First-principles data

hafnia (space group Pca21), missing oxygen atom, O sublattice position coordinated by 4 Hf atoms, mean separation 2.18 Å, total spin magnetization 1 μB (charge state +1), 0 μB (charge state 0), metastable state of the +1 defect by r2SCAN meta-GGA (remark: such energies were too low in their lab check) => vertical emission energy if radiative (electron capture at charge +1) 0.89 eV, vertical photoionization energy (electron release from charge 0) 2.81 eV, vertical emission energy if radiative (hole capture at charge 0) 2.13 eV, vertical photoionization energy (hole release from charge +1) 4.05 eV